Ca3Ag4Si2 (space group C2/m) was studied in DFT-r2SCAN, where its ΔH$_f$ equals -0.32 eV/atom.
orthorhombic magnesium palladium iridium oxide (MgPdIr$_2$O$_6$) (space group Cmmm) was studied in DFT-r2SCAN, where its ΔH$_f$ equals -1.19 eV/atom.
Within DFT-r2SCAN, monoclinic Mg-Pd-Au compound Mg$_2$Pd$_4$Au$_3$ (space group C2/m) is found to have a ΔH$_f$ of -0.47 eV/atom.
Within DFT-r2SCAN, orthorhombic Ce-Rh-Sn compound Ce$_2$Rh$_3$Sn$_5$ (space group Cmc2$_1$) is found to have a ΔH$_f$ of -0.76 eV/atom.
cubic Ta-Rh compound Ta$_3$Rh (space group Pm$\bar{3}$n) was studied in DFT-r2SCAN, where its ΔH$_f$ equals -0.36 eV/atom.
Within DFT-r2SCAN, hexagonal SnNb$_4$GeB$_2$ (space group P$\bar{6}$m2) is found to have a ΔH$_f$ of -0.53 eV/atom.
Pa2Rb3Se6U (space group C2/m) was studied in r2SCAN+rVV10, where its ΔH$_f$ equals -1.56 eV/atom.
orthorhombic Y-Fe compound YFe (space group Cmcm) was studied in DFT-r2SCAN, where its ΔH$_f$ equals 0.12 eV/atom.
Within r2SCAN+rVV10, NiZr2Te4 (space group Cm) is found to have a ΔH$_f$ of -0.89 eV/atom.
Within DFT-r2SCAN, Li5AlO4 (space group Pmmn) is found to have a ΔH$_f$ of -2.39 eV/atom.
orthorhombic lanthanum chromium zirconium nitride (LaCrZr$_2$N$_4$) (space group Cmcm) was studied in DFT-r2SCAN, where its ΔH$_f$ equals -1.53 eV/atom.
Within DFT-r2SCAN, tetragonal Sc-Tl compound ScTl (space group P4/mmm) is found to have a ΔH$_f$ of -0.35 eV/atom.
hexagonal zinc indium gallium oxide (Zn$_2$InGaO$_5$) (space group P6$_3$/mmc) was studied in DFT-r2SCAN, where its ΔH$_f$ equals -1.83 eV/atom.
Within r2SCAN+U, monoclinic KNaV$_4$O$_9$·2H$_2$O (space group C2/c) is found to have a ΔH$_f$ of -2.07 eV/atom.
Within DFT-r2SCAN, tetragonal Hf-Zn compound Hf$_5$Zn (space group P4/mmm) is found to have a ΔH$_f$ of -0.05 eV/atom.
Within DFT-r2SCAN, Y8PdCu2 (space group C2/m) is found to have a ΔH$_f$ of -0.21 eV/atom.